DFT results

DFT-r2SCAN predicts that Cl interstitial in 4:1:1 (In:Ga:Zn) amorphous In-Ga-Zn oxide (charge -1, as a chloride ion, with Cl bonded to In at 2.60 Å, In at 2.66 Å, In at 2.90 Å, In at 2.92 Å) (remark: a learned potential made the glass; a lower form exists) has a wavenumber of the highest harmonic normal mode of the defect in a frozen host of 280 cm-1 and a net Bader charge of that chlorine atom of -0.70 e.

DFT-r2SCAN predicts that fluorine interstitial defect in a-Ga-Zn-O, Ga/Zn = 1/1 (q = -1, fluoride, d(F–Zn) = 2.07 Å, 2.11 Å, 2.27 Å) (remark: a learned potential made the glass) has a wavenumber of the highest harmonic normal mode of the defect in a frozen host of 313 cm-1 and a net Bader charge of that fluorine atom of -0.81 e.

DFT-r2SCAN predicts that substitutional Cl on the O site in amorphous In-Zn-O (In:Zn = 1:5) (charge -1, as a chloride ion, with two electrons trapped near it, with Cl bonded to Zn at 2.48 Å, Zn at 2.54 Å, Zn at 2.77 Å, In at 3.00 Å) (remark: a learned potential made the glass; the ion has left its site, so it's more like an interstitial near a neutral vacancy; in a larger cell the conduction band may take its electrons) has a wavenumber of the highest harmonic normal mode of the defect in a frozen host of 199 cm-1 and a net Bader charge of that chlorine atom of -0.71 e.

DFT-r2SCAN predicts that substitutional F at the O site in a-InGaZnO with In:Ga:Zn = 2:1:1 (in charge state +1, fluoride-like F coordinated by Ga at 2.01 and 2.02 Å and In at 2.28 Å) (remark: a learned potential made the glass) has a wavenumber of the highest harmonic normal mode of the defect in a frozen host of 386 cm-1 and a net Bader charge of that fluorine atom of -0.80 e.

DFT-r2SCAN predicts that substitutional Cl on the O site in amorphous In-Ga-O (In:Ga = 1:1) (charge +1, as a chloride ion, with Cl bonded to In at 2.50 Å, Ga at 2.50 Å, Ga at 2.53 Å, In at 2.82 Å) (remark: a learned potential made the glass) has a wavenumber of the highest harmonic normal mode of the defect in a frozen host of 300 cm-1 and a net Bader charge of that chlorine atom of -0.65 e.

DFT-r2SCAN gives Cl on O's site in amorphous In-Ga oxide (In:Ga = 1:5) (charge +1, as a chloride ion, with Cl bonded to Ga at 2.24 Å, Ga at 2.39 Å) (remark: a learned potential made the glass) a wavenumber of the highest harmonic normal mode of the defect in a frozen host of 283 cm-1 and a net Bader charge of that chlorine atom of -0.57 e.

DFT-r2SCAN gives substitutional F at the O site in a-InGaZnO with In:Ga:Zn = 5:1:3 (q = +1, fluoride, d(F–Zn) = 1.99 Å, d(F–In) = 2.14 Å) (remark: a learned potential made the glass) a wavenumber of the highest harmonic normal mode of the defect in a frozen host of 403 cm-1 and a net Bader charge of that fluorine atom of -0.79 e.

DFT-r2SCAN gives Cl interstitial in 1:4:1 (In:Ga:Zn) amorphous In-Ga-Zn oxide (charge -1, as a chloride ion, with Cl bonded to Zn at 2.50 Å, In at 2.60 Å, Zn at 2.66 Å) (remark: a learned potential made the glass) a wavenumber of the highest harmonic normal mode of the defect in a frozen host of 272 cm-1 and a net Bader charge of that chlorine atom of -0.70 e.

DFT-r2SCAN gives interstitial O in amorphous InGaZnO4 (cooled at 270 K/ps) (charge -2, as an oxide ion, with O bonded to Zn at 1.97 Å, Zn at 2.04 Å, In at 2.11 Å, In at 2.20 Å) (remark: a learned potential made the glass) a wavenumber of the highest harmonic normal mode of the defect in a frozen host of 579 cm-1 and a net Bader charge of that oxygen atom of -1.30 e.

DFT-r2SCAN gives a single water molecule incorporated molecularly or as two hydroxyl groups in amorphous indium gallium zinc oxide (In:Ga:Zn = 1:1:2) (charge 0, as two hydroxyls, with O bonded to Zn at 2.06 Å, Zn at 2.08 Å, In at 2.18 Å, and O bonded to Ga at 1.90 Å, Zn at 2.07 Å) (remark: a learned potential made the glass) a wavenumber of the highest harmonic normal mode of the defect in a frozen host of 3638 cm-1 and a Bader charge averaged over those O atoms of -1.27 e.